Simulation summary

glassy 70.1HfO$_2$·23.4Al$_2$O$_3$·6.5Y$_2$O$_3$ | r2SCAN+rVV10 (remark: a learned potential made the glass) | density: 7.230 g/cm³ | Young's modulus: 153 GPa | mean coordination of the cations: 5.81 | mean bond length: 2.048 Å | formation energy: -3.58 eV/atom
amorphous Ge7S50Te43 | r2SCAN+rVV10 (remark: a learned potential made the glass) | density: 4.171 g/cm³ | Young's modulus: 19.2 GPa | mean coordination: 2.24 | mean bond length: 2.449 Å | formation energy: 0.0526 eV/atom
melt-quenched amorphous Co$_{59}$Fe$_{20}$P$_{21}$ | r²SCAN (remark: a learned potential made the glass) | density: 7.813 g/cm³ | mean coordination: 12.1 | mean bond length: 2.503 Å | formation energy: -0.135 eV/atom
glassy 24.1Al$_2$O$_3$·42.8SrO·13.8Ta$_2$O$_5$·19.3SiO$_2$ | HSE06 (remark: a learned potential made the glass) | computed gap with tail states: 5.41 eV
amorphous Sn52Ge28W20 oxide | r²SCAN (remark: a learned potential made the glass) | static dielectric constant: 12.1
glassy 72ZrO$_2$·28TiO$_2$ | r²SCAN (remark: a learned potential made the glass) | static dielectric constant: 27.0
amorphous Ta62Ti38 oxide | r2SCAN with HSE06's shift (remark: a learned potential made the glass) | computed Tauc gap: 4.23 eV | refractive index at 633 nm: 2.213
glassy 29.7B$_2$O$_3$·26.6Y$_2$O$_3$·43.8SiO$_2$ | r2SCAN+rVV10 (remark: a learned potential made the glass) | density: 3.436 g/cm³ | Young's modulus: 78.8 GPa | mean coordination of the cations: 4.64 | mean bond length: 1.922 Å | formation energy: -3.15 eV/atom
glassy Ag$_7$Ge$_{26}$Te$_{43}$Se$_{24}$ | r2SCAN+rVV10 (remark: a learned potential made the glass) | density: 5.432 g/cm³ | Young's modulus: 25.5 GPa | mean coordination: 2.98 | mean bond length: 2.633 Å | formation energy: -0.0203 eV/atom
amorphous Si63Al22B10Y5 oxide | r2SCAN with HSE06's shift (remark: a learned potential made the glass) | computed Tauc gap: 6.75 eV | refractive index at 633 nm: 1.487
amorphous Ge9S50Te41 | r2SCAN with HSE06's shift (remark: a learned potential made the glass) | refractive index at 1550 nm: 3.331
glassy 60.6SiO$_2$·28.2Al$_2$O$_3$·11.1Y$_2$O$_3$ | HSE06 (remark: a learned potential made the glass) | computed gap with tail states: 5.72 eV
glassy 53.8Al$_2$O$_3$·46.2SiO$_2$ | r²SCAN (remark: a learned potential made the glass) | static dielectric constant: 9.24
amorphous Zr50La27Hf23 oxide | r2SCAN with HSE06's shift (remark: a learned potential made the glass) | computed Tauc gap: 5.25 eV | refractive index at 633 nm: 2.130
glassy 55.2HfO$_2$·34.3TiO$_2$·10.5Ta$_2$O$_5$ | r2SCAN with HSE06's shift (remark: a learned potential made the glass) | computed Tauc gap: 4.28 eV | refractive index at 633 nm: 2.201
glassy 24.8Al$_2$O$_3$·33.6ZnO·32.2SiO$_2$·9.4B$_2$O$_3$ | r²SCAN (remark: a learned potential made the glass) | static dielectric constant: 7.60